DFT results

| crystal | case | functional | remark | result |
|---|---|---|---|---|
| wurtzite-type GaN with scandium on 41.7% of the cation sites, segregated to every second (0001) plane | single-domain configuration, supercell of Ga28Sc20N48, σ_ij = 0 for all components | r²SCAN+rVV10 | not checked against measurements | piezoelectric constant e33 1.46 C/m²; piezoelectric constant e31 -0.41 C/m²; piezoelectric constant e15 -0.31 C/m²; piezoelectric constant e31,f of a clamped film -1.18 C/m² |
| a-Si3N4 with 4.3 NH2/nm² and 4.3 NH/nm² | reaction N-H* + Hf(OtBu)4 → N-Hf(OtBu)3* + tBuOH (Hf(OtBu)4 = tetrakis(tert-butoxo)hafnium) at a full inhibitor layer of butanal (bound by butanal → C4H8O*; 0.9 per nm²), in-plane cell area 1.16 nm², pressure of the gas 10 Pa | transition-state theory on ωB97M-V//r²SCAN+rVV10 | not checked against measurements; an unconfirmed saddle; crowded by its periodic images; its edge-sharing tetrahedra may be unusually reactive; one patch of a glass that a learned potential made; the slab has a lower form; with estimated vibrations | Arrhenius activation energy of the reaction from the adsorbed state (250 °C) 0.53 eV; log10 of the rate constant of the reaction from the adsorbed state in s⁻¹ (250 °C) 4.8 |